Calculated properties

Compound	Symmetry	Theory	Incompressibility [GPa]
rhombohedral Ca$_3$GeN$_3$	R$\bar{3}$, rhombohedral	r²SCAN+rVV10	86
orthorhombic Al20BiGd11O48	F222	r²SCAN	184
monoclinic barium yttrium iron oxide (Ba$_2$YFeO$_5$)	P2$_1$/c, monoclinic	r²SCAN	79
Sr7CaMn4Fe4O24	R3m	r²SCAN	180